Simulation summary

With r2SCAN, we obtain for Mo at the Σ27 (115)[1-10] symmetric tilt grain boundary in fcc Cu (substituting for Cu, 3.01 solute atoms per nm²) (remark: may depend on the cell's size) a closest Mo-Mo approach of 2.53 Å, a d_min(Mo-Cu) of 2.65 Å, a Bader charge of the Mo solute of 0.45 e and a segregation-induced normal expansion of the grain boundary, relative to the undecorated boundary of 0.09 Å.